crystal; symmetry; system; theory; result
Mg4Sn3S7; Imm2; at 1 GPa; r2SCANh; computed Eg^dir 1.199 eV
TiFe2Al; #123; -; EAM (force field); mean atomic volume 13.9 Å^3/atom
Li2CdGeTe4; #121; -; DFT-PBEsol; hole eff. mass (directional harmonic avg.) 0.286 m_e
Hf2FeCu; #123; -; DFT-PBEsol; mean atomic volume 15.6 Å^3/atom